According to PBEsol, the (010) surface of Mg2La3Pt2AuIn [Amm2] (19.7 Å film) has a density of states within about 0.2 eV of the Fermi energy of 0.782 states/eV per atom.
At the PBEsol level, the (001) face of Hf2Ni3Cu4 [No. 12] (12.0 Å film) shows a density of states within about 0.2 eV of the Fermi energy of 0.521 states/eV per atom.
According to PBEsol, the (100) face of AuCu5 [No. 65] (5.5 Å film) has a density of states within about 0.2 eV of the Fermi energy of 0.400 states/eV per atom.
At the r²SCAN level, the (100) face of Nb2S [No. 129] (5.0 Å film) shows a density of states within about 0.2 eV of the Fermi energy of 0.704 states/eV per atom.
At the PBEsol level, Pd4Ge [Cmmm] shows a density of states within about 0.2 eV of the Fermi energy of 0.454 states/eV per atom, a polycrystalline shear modulus in the Voigt-Reuss-Hill approximation of 55.01 GPa, an aggregate Young's modulus Y (VRH) of 149.5 GPa, a Poisson's ratio (Voigt–Reuss–Hill average) of 0.359, a polycrystalline P-wave velocity of 4.833 km s⁻¹ and a transverse acoustic velocity vT in polycrystalline form of 2.267 km s⁻¹.
At the PBEsol level, the (001) surface of Ta4TiC5 [Immm] (7.8 Å film) shows a density of states within about 0.2 eV of the Fermi energy of 0.353 states/eV per atom.
At the r²SCAN level, the (100) surface of Y2GaSi2 [Immm] (8.0 Å film) shows a density of states within about 0.2 eV of the Fermi energy of 0.502 states/eV per atom.
At the r²SCAN level, Zr5RuFe4 [No. 123] shows a density of states within about 0.2 eV of the Fermi energy of 0.802 states/eV per atom, a near-EF spin polarization of -31.23 % and a maximum local spin moment of 2.057 μB.
According to mBEEF, a (010)-oriented film of MgNi5 (about 11 Å thick, with Au for the outermost Ni) has a density of states within about 0.2 eV of the Fermi energy of 0.648 states/eV per atom, a near-EF spin polarization of -50.35 % and a maximum local spin moment of 0.637 μB.
At the r2SCAN+rVV10 level, the (110) surface of CaAg2TeSe4 [Imma] (14.1 Å film) shows a density of states within about 0.2 eV of the Fermi energy of 0.150 states/eV per atom.
At the PBEsol level, the (010) face of Ta2Se3 [No. 11] (8.4 Å film) shows a density of states within about 0.2 eV of the Fermi energy of 0.486 states/eV per atom.
According to HSE12s, the (001) face of NiCuAl [No. 63] (7.6 Å film) has a density of states within about 0.2 eV of the Fermi energy of 0.313 states/eV per atom.